First-principles data

compound & symmetry & case & theory & remark & result \\
\hline
ZrO2 & Pca21 & Mn on Zr's site, with the pure elements as reservoirs & rev-vdW-DF2 with HSE06 band edges & not checked against measurements & formation energy with the Fermi level at midgap 6.10 eV; most stable charge state with the Fermi level at midgap -1 e \\
polar o-phase of HfO2 (Pca2₁) & - & (001) film at 0% biaxial strain & r²SCAN & not checked against measurements & a 5.247 angstrom; cell length b 5.030 angstrom; cell length c 5.059 angstrom \\
HfO2:(Gd,Nb) in the polar Pca2₁ phase, on 6.25% and 6.25% of cation sites respectively & - & stress-free, one quasi-random Hf28Gd2Nb2O64 cell, uniform polarization reversal with the polar and spacer layers swapping roles & LDA & not checked against measurements & total energy change on polarization reversal with the dopant configuration frozen -1.7 meV per formula unit; Psp (half the switching charge along c) 56.5 μC cm⁻² \\
SiO2(101) surface (α-cristobalite) bearing 4.9 OH/nm² as single silanols & - & reaction O-SiMe3* + OH → O-SiMe2(OH)* + Me (ligand's substitution by a radical; following O-H* + SiMe3(NMe2) → O-SiMe3* + HNMe2; the grafted Si is bonded to one O of the surface), 1.63 nm² cell & HSE06-D3(BJ)//r2SCAN+rVV10 & not checked against measurements; other bonds change too & reaction energy from separated reactants to separated products -1.61 eV; reaction energy excluding product desorption (separated reactants to adsorbed products) -1.88 eV; product desorption energy 0.27 eV \\
gaseous CrCl2 & - & name: chromium dichloride & ωB97M-V without VV10//ωB97X-D3(BJ) & - & magnitude of the dipole moment 2.62 D \\
gas-phase EI fragmentation pathway FeCl2(CO) + e⁻ → [FeCl2]⁺ + CO + 2e⁻ & - & - & r2SCAN-D4//ωB97X-D3(BJ) & not checked against measurements & thermodynamic energy threshold E_thr at 0 K 10.36 eV \\
bare (0001) face of ruthenium & - & reaction Ta(NMe2)5 → Ta(NMe2)4* + NMe2* (Ta(NMe2)5 = pentakis(dimethylamido)tantalum) at a full inhibitor layer of acetylacetone (enol) (bound by Hacac → C5H7O2* + ½ H2; 2.5 per nm²), less one molecule per cell,, 1.57 nm² cell, gas at 10 Pa & transition-state theory on rev-vdW-DF2//r2SCAN+rVV10 & not checked against measurements; with estimated vibrations & decadic logarithm of the rate coefficient in s⁻¹ for reaction out of the adsorbed state at 250 °C -15.1 \\
polar orthorhombic (Pca21) Hf0.5Zr0.5O2 with Mg on 3.12% of the cation sites and compensating vacancies on 1.56% of the O sites & - & (111) film at +1% biaxial strain, one quasi-random Zr16Hf15MgO63 cell, single domain, axis 1 the long one and 3 along the polarization as counted from fluorite & r2SCAN+rVV10 & not checked against measurements & piezoelectric stress coefficient e33 -1.26 C/m²; piezoelectric stress coefficient e31 -1.73 C/m²; piezoelectric stress coefficient e32 -1.62 C/m²; piezoelectric stress coefficient e15 -0.27 C/m²; piezoelectric stress coefficient e24 0.68 C/m² \\
A15 V3Ir & Pm-3n, no. 223 & r2SCAN structure & r2SCAN + Boltzmann transport with a constant relaxation time & this method missed its lab check on Hall coefficients for a constant mean free path; the mean Hall coefficient's sign depends on the scattering that is assumed & weak-field ordinary Hall coefficient at 295 K -0.048 ×10⁻¹⁰ m³/C \\
gaseous CH2Br2 & - & name: dibromomethane & r2SCAN-D4//ωB97X-D3(BJ) & not checked against measurements & adiabatic ionisation potential (AIP) for forming the rearranged cation 9.90 eV; adiabatic electron affinity (anion is a weakly bound complex of fragments) 1.06 eV; vertical detachment energy (VDE) of the anion as a loosely bound fragment complex 3.42 eV \\
reconstructed clean β-Si3N4(0001) surface after replacement of 0.7 N atoms per nm² with 3 Cl each & - & 1.50 nm² cell & r2SCAN+rVV10 & a rebuilt layer, which a real surface needn't reach; from a provisional projection & initial-state average ICOHP of the back bonds to N left unbroken, for surface Si that gains 1 added Cl neighbours -7.76 eV; mean ICOHP of the intact Si–N back bonds after modification, for surface Si bonded to 1 added Cl -7.81 eV \\
the gas-phase dissociative ionization e⁻ + InH3(PMe3) → InH3⁺ (as loosely held pieces) + PMe3 + 2 e⁻ & - & - & ωB97M-V//ωB97X-D3(BJ) & not checked against measurements & thermodynamic energy threshold E_thr at 0 K 10.48 eV \\